Calculated properties

B3LYP-D4/C-PCM predicts that the first intermediate in the aqueous cleavage of the Si-Si bond of SiF3-SiH3 (a cluster model of silicon) by OH⁻ with N(CH3)4⁺ (3 further explicit waters, etchant at 1 mol/L, its parts already together, associative path; at this point: adduct) has a Si–Si_LG distance (LG: leaving group) of 2.354 angstrom, a Si–O bond distance (new bond) of 1.668 angstrom and an angle subtended at the central atom by the added group and the leaving group of 126 deg.
B3LYP-D4/C-PCM predicts that the aqueous-phase intermediate of the oxidation of Si(SiH3)F2-SiH3, a silicon cluster model, at its Si-Si bond by the HO2⁻ anion (4 further explicit waters, etchant at 1 mol/L, multistep oxidation; at this point: adduct) has a Si–Si_LG distance (LG: leaving group) of 2.356 angstrom, a Si–O bond distance (new bond) of 1.801 angstrom and an angle subtended at the central atom by the added group and the leaving group of 95 deg.
B3LYP-D4/C-PCM gives the third transition state in the aqueous cleavage of the Si-Si bond of Si(SiH3)3-SiH3 (a cluster model of silicon) by water (helped by H3PO4) (3 further explicit waters, etchant at 1 mol/L, associative path; at this point: 2 H transfers) a Si–Si_LG distance (LG: leaving group) of 3.981 angstrom and an imaginary-mode frequency νi (magnitude) of 684 cm-1.
B3LYP-D4/C-PCM gives the second transition state in the aqueous oxidation of the Si-Si bond of SiH2(NH2)-SiH3 (a cluster model of silicon-rich nitride) by HO2⁻ (3 further explicit waters, etchant at 1 mol/L, multistep oxidation; at this point: Si-O forms and Si-O breaks) a Si–Si_LG distance (LG: leaving group) of 2.341 angstrom, an imaginary-mode frequency νi (magnitude) of 58 cm-1, a length of the forming Si–O bond of 2.986 angstrom and a ∠(incoming group···central atom–leaving group) of 49 deg.
B3LYP-D4/C-PCM gives the third transition state in the aqueous cleavage of the Si-Si bond of Si(SiH3)F2-SiH3 (a cluster model of silicon) by F⁻ (2 further explicit waters, etchant at 1 mol/L, associative path; at this point: 2 H transfers) a Si–Si_LG distance (LG: leaving group) of 4.444 angstrom and an imaginary-mode frequency νi (magnitude) of 793 cm-1.
B3LYP-D4/C-PCM gives the second transition state in the aqueous cleavage of the Si-Si bond of Si(OH)3-SiH2BH3⁻ (a cluster model of boron-doped silicon) by water (3 further explicit waters, in pure water, associative path; at this point: Si-Si breaks and H transfer) a Si–Si_LG distance (LG: leaving group) of 3.179 angstrom and an imaginary-mode frequency νi (magnitude) of 178 cm-1.
B3LYP-D4/C-PCM gives the second intermediate in the aqueous cleavage of the Si-Si bond of SiH3-SiH3 (a cluster model of silicon) by F⁻ (2 further explicit waters, etchant at 1 mol/L, associative path; at this point: with the bond broken and a new group on the center) a Si–Si_LG distance (LG: leaving group) of 3.866 angstrom, a Si–F bond distance (new bond) of 1.637 angstrom and an angle subtended at the central atom by the added group and the leaving group of 79 deg.